Simulation summary

| formula | system | method | remark | overall reaction energy per atom removed [eV] |
|---|---|---|---|---|
| fluorinated monoclinic HfO$_2$($\bar{1}$11) surface at a F coverage of 18.3 nm⁻² | reaction Hf* + 4 F* + Zn(C2H5)2(g) → Hf vacancy + HfF3(C2H5)(g) + ZnF(C2H5)(g) at a top Hf atom (originally bonded to 6 F; already out on the surface, 6.3 Å from its lattice site), reconstructed surface, 1.31 nm² cell | rev-vdW-DF2//r²SCAN+rVV10 | r2SCAN+rVV10 missed its lab check on which materials etch; the surface has many rebuilt forms, and lower ones may exist; the surface is metastable, as it has a lower form | 3.02 |